Simulation summary

Task: estimate the r2SCAN result for the (10-12) face of scandium hafnium nitride (Sc2HfN3) (P-3m1, #164).
Answer: adsorption energy of whole NH3 in r2SCAN -0.78 eV

Q: What does r2SCAN give for the (010) face of C3 Eu4 Mg1 P2 (Pnma, #62)?
A: The adsorption energy of whole NH3 in r2SCAN is -1.00 eV.

Task: estimate the r2SCAN result for the (101) face of ordered Ca2Ge0.5Si0.5 (P4/mmm, #123).
Answer: adsorption energy of whole NH3 in r2SCAN -0.76 eV

Q: What does r2SCAN give for the (111) surface of LiCa2Si3 (Fmmm)?
A: The adsorption energy of whole NH3 in r2SCAN is -0.91 eV.

Q: What does r2SCAN give for the (01-18) surface of YTa3C4 (R-3m)?
A: The adsorption energy of whole NH3 in r2SCAN is -1.01 eV.

Q: What does r2SCAN give for the (112) face of UAu2Al2 intermetallic (P4/nmm, #129)?
A: The adsorption energy of whole NH3 in r2SCAN is -1.14 eV.

Q: What does r2SCAN give for the (001) face of Fe14CoAl intermetallic (Cmmm, #65)?
A: The adsorption energy of whole NH3 in r2SCAN is -0.63 eV.

Q: What does r2SCAN give for the (10-10) face of YNi4In intermetallic (P6_3mc, #186)?
A: The adsorption energy of whole NH3 in r2SCAN is -1.04 eV.

Q: What does r2SCAN give for the (101) face of TiCu6Ga6 intermetallic (Immm, #71)?
A: The adsorption energy of whole NH3 in r2SCAN is -1.17 eV.

Task: estimate the r2SCAN result for the (210) face of scandium tin oxide (Sc2SnO) (Pnma, #62).
Answer: adsorption energy of whole NH3 in r2SCAN -1.15 eV

Q: What does r2SCAN give for the (0001) face of calcium zinc germanide (CaZnGe) (P6_3/mmc, #194)?
A: The adsorption energy of whole NH3 in r2SCAN is -0.87 eV.

Task: estimate the r2SCAN result for the (0001) surface of LaZr3C2N2 (R-3m).
Answer: adsorption energy of whole NH3 in r2SCAN -0.81 eV

Q: What does r2SCAN give for the (010) surface of ScZrBi2 (Pnnm)?
A: The adsorption energy of whole NH3 in r2SCAN is -1.17 eV.

Q: What does r2SCAN give for the (241) face of N8 Nd4 Sm1 Ta2 Tb1 (C2/m, #12)?
A: The adsorption energy of whole NH3 in r2SCAN is -0.72 eV.

Task: estimate the r2SCAN result for the (31-2) surface of Nd5NSe4 (C2/m).
Answer: adsorption energy of whole NH3 in r2SCAN -0.84 eV

Task: estimate the r2SCAN result for the (103) face of Ba4 Ge1 O3 (P2_1/m, #11).
Answer: adsorption energy of whole NH3 in r2SCAN -0.80 eV

Task: estimate the r2SCAN result for the (101) face of C3 Hf1 N1 Ti3 (P2_1/m, #11).
Answer: adsorption energy of whole NH3 in r2SCAN -0.97 eV

Q: What does r2SCAN give for the (201) face of aluminum tungsten oxide (AlWO4) (C2/m, #12)?
A: The adsorption energy of whole NH3 in r2SCAN is -1.97 eV.

Q: What does r2SCAN give for the (201) face of zirconium sulfide (Zr3S4) (Cmmm, #65)?
A: The adsorption energy of whole NH3 in r2SCAN is -1.10 eV.

Task: estimate the r2SCAN result for the (112) surface of BaMg2AsN (Cmcm).
Answer: adsorption energy of whole NH3 in r2SCAN -0.87 eV

Task: estimate the r2SCAN result for the (010) face of C3 Ca3 Eu2 P2 (Pnma, #62).
Answer: adsorption energy of whole NH3 in r2SCAN -1.19 eV

Task: estimate the r2SCAN result for the (122) face of Ga3 S11 Te1 Y15 (P1, #1).
Answer: adsorption energy of whole NH3 in r2SCAN -1.06 eV

Task: estimate the r2SCAN result for the (113) face of C3 N7 Sr1 Y1 Zr8 (P2/m, #10).
Answer: adsorption energy of whole NH3 in r2SCAN -0.82 eV

Q: What does r2SCAN give for the (110) face of yttrium gallium telluride (Y5GaTe4) (P-1, #2)?
A: The adsorption energy of whole NH3 in r2SCAN is -1.06 eV.

Q: What does r2SCAN give for the (100) face of Al3 As3 Be2 Te2 (Imm2, #44)?
A: The adsorption energy of whole NH3 in r2SCAN is -1.64 eV.

Q: What does r2SCAN give for the (120) face of F1 La4 N1 Sn2 (Pmn2_1, #31)?
A: The adsorption energy of whole NH3 in r2SCAN is -0.95 eV.

Q: What does r2SCAN give for the (110) face of yttrium nickel silicide (YNi4Si) (Cmmm, #65)?
A: The adsorption energy of whole NH3 in r2SCAN is -0.94 eV.